Calculated properties

## NaGe3P3 (Pmc21), As atom occupying a P lattice site (As_P) (site 1 of 3), 1 in 12
DFT (PBE) results
substitution energy: 0.07 eV